Crystal & Space group & Case & Functional & Remark & EA [eV] & measured \\
\hline
Ca$_{3}$H$_{2}$I$_{4}$ & I4/mmm & (100) slab, 8.9 Å thin film & r2SCAN & - & 2.85 & - \\
YNbO4 & Imm2 & (010) surface, 9.9 Å film & r2SCAN & - & 3.09 & - \\
Bi4SSe5 & C2/m & sheet, 1 layer & HSE06@PBE & - & 4.82 & - \\
HfO2 & P42/nmc & (100) surface, 5.3 Å film & HSE06@PBE & - & 1.63 & HfO2 (phase not stated): electron affinity = 2.5 eV \\
zinc-blende SnC & F-43m & (110) surface, 7.1 Å film, hydrogen-capped & HSE06@PBE & - & 2.11 & - \\
ordered BiSbSe$_{1.5}$Te$_{1.5}$ & C2/m & freestanding sheet, 1-layer & PBE+D4 & - & 4.52 & - \\
ordered Mg$_{0.5}$Zn$_{0.5}$F$_{2}$ & P-42$_{1}$m & (100) slab, 4.7 Å thin film & PBE & - & 4.15 & - \\
ordered BiSbSe$_{1.5}$S$_{0.5}$Te & Pm & freestanding sheet, 1-layer & PBE+D3(BJ) & doubtful & 4.60 & - \\
rock-salt tin monotelluride & Fm-3m & (001) slab, 12.8 Å thin film & HSEsol & doubtful: the step to a band edge, which was taken from another method's bands, may not hold here & 3.60 & SnTe (Fm-3m): electron affinity = 4.2 eV (8e+20 carriers per cm³, from Al-Al2O3-SnTe junction, tunnelling) \\
H2Al2SO3 & - & neutral Al vacancy (4-fold site) in a sheet, 32-atom cell & HSE06@PBE & - & 5.81 & - \\
ordered Mg$_{0.75}$Zn$_{0.25}$O & P4/mmm & (110) slab, 10.7 Å thin film & PBE & - & 2.51 & - \\
3R-molybdenum(IV) sulfide & R3m & freestanding sheet, 3-layer stack & LDA & doubtful & 4.60 & MoS2 (P63/mmc): electron affinity = 4 eV \\